DFT results

formula, case, functional, remark, result
amorphous SiO2 surface bearing 4.1 OH groups per nm², "reaction O-H* + WCl5 → O-WCl4* + HCl at a full inhibitor layer of bis(dimethylamino)dimethylsilane (bound by SiMe2(NMe2)2 + H* → SiC4H12N* + C2H7N; 2.1 per nm²), less one molecule per cell,, 1.45 nm² cell", optB88-vdW//r2SCAN+rVV10, not checked against measurements; one patch of a glass that a learned potential made; the reference layer relaxed to a lower form; the slab has a lower form, "transition-state energy (relative to the separated reactants) -0.08 eV; activation barrier (from the adsorbed state) 0.89 eV; shift of the transition-state energy by the inhibitor (inhibited less uninhibited surface, each at its best site) 0.46 eV; reaction energy (from the separated reactants to the adsorbed products) -0.58 eV; reaction energy (from the separated reactants to the separated products) -0.39 eV"
melt-quenched amorphous InGaZnO4 (quench rate 3 K/ps), "O atom (of a hydroxyl; neighbours Ga at 1.97 Å (which has 5 O), In at 2.14 Å (5 O); H at 0.987 Å; 0.99 Å from the defect) at an O vacancy holding two H (charge +2; as one H on metal and a hydroxyl; the missing O was bonded to 3 In and 1 Zn; nearest metals In at 2.1 Å, In at 2.1 Å, In at 2.6 Å, Zn at 2.7 Å and Ga at 3.2 Å)", HSE06 on r2SCAN geometries, such values missed their lab check; a learned potential made the glass, quadrupole coupling C_Q of ¹⁷O -5.48 MHz; field-gradient asymmetry η 0.69